Simulation summary

tetragonal CCrFe2Sn (P4/mmm, no. 123) ([001] axis strained by +3%, remaining dimensions unchanged) was studied in mBEEF, where its electronic DOS in a window of about ±0.2 eV centered on the Fermi energy equals 0.659 states/eV per atom, its spin polarization near EF equals -11.75 %, its largest single-site spin moment (m_max) equals 2.835 μ_B, its E_strained − E_unstrained equals 7.337 meV atom⁻¹ and its stress along the uniaxial loading direction (positive for tension) equals 5.700 GPa.
Within PBEsol, HfTiCu (I4mm) (+3% uniaxial strain along [100]) is found to have an electronic DOS in a window of about ±0.2 eV centered on the Fermi energy of 0.629 states/eV per atom, an average vF of 3.239 10⁵ m/s, an E_strained − E_unstrained of 6.055 meV atom⁻¹ and a stress along the uniaxial loading direction (positive for tension) of 3.979 GPa.
Within HSE06, tetragonal BaSSe2 (P-421m, no. 113) ([100] axis strained by -3%, remaining dimensions unchanged) is found to have an average distance from each atom to its closest neighbor of 2.490 Å, a smallest first-neighbour distance of sulfur of 2.225 Å and a longest center-to-vertex distance in the S coordination polyhedron of 2.225 Å.
Within PBEsol+DMFT, MnS (I-4m2) is found to have a largest paramagnetic-state d-shell local moment at long times of 4.674 μ_B and a largest instantaneous d-shell magnetic moment of 4.707 μ_B.
AlInGa4PAs5 (Pmm2) was studied in HSE06, where its density equals 4.894 g cm⁻³, its average distance from each atom to its closest neighbor equals 2.443 Å, its a-axis lattice constant equals 4.045 Å, its lattice constant b equals 12.12 Å, its unit cell dimension c equals 5.716 Å and its mean bond length at the In site for 4-fold coordination equals 2.574 Å.
Within WC, orthorhombic CdPb3Se6Sn2 (Amm2, no. 38) is found to have a formation energy of -0.53 eV/atom.
Within PET-OMAD-S (machine-learned potential), MoRh2Zn (I4/mmm) is found to have a formation energy of -0.21 eV/atom.
Within vdW-DF3-opt1, tetragonal CSi (P42/mnm, no. 136) (uniaxial strain ∥ [100]: -3%) is found to have a calculated direct gap Eg,dir of 2.449 eV. When unstrained CSi (3C, F-43m) is measured, the smallest direct gap is 6.0 eV (298 K).
orthorhombic HfSi2W (Imm2, no. 44) was studied in HISS, where its calculated band-gap energy equals 0.00 eV.
Mn8SeTe7 (P3m1) was studied in PET-OMat-S (machine-learned potential) (remark: not the ground state; without LO-TO splitting), where its highest-frequency Γ mode without LO–TO splitting equals 213 cm-1.
Within HSE06, MnFeZn4 (P4/mmm) (+0.8% uniaxial strain along [100]) is found to have a V/N of 14.6 Å³/atom.
Within r²SCAN, Mg2GaSi (Amm2) (-1.5% uniaxial strain along [100]) is found to have an a-axis lattice constant of 3.857 Å, a lattice constant b of 4.114 Å, a unit cell dimension c of 9.577 Å, a density of 3.201 g cm⁻³, an average distance from each atom to its closest neighbor of 2.576 Å and a smallest first-neighbour distance of gallium of 2.446 Å.